According to r²SCAN+rVV10//rev-vdW-DF2, the reaction Cu(hfac)2* → Cu(CF3C(O)CC(CF3)O)(hfac)* + H* on Al-terminated θ-CuAl2(001) precovered with 3.8 C2H5 per nm² (1.83 nm² cell, hfac: hexafluoroacetylacetonate) (remark: the same calculation in rev-vdW-DF2 missed its lab check on clean surfaces' barriers; the barrier may be too high, as the path starts above the reactants' lowest state; the layer rearranges into a higher form than its reference, and a lower one may exist) has a transition-state level on the energy profile, with the gas-phase reactant as zero of -2.92 eV.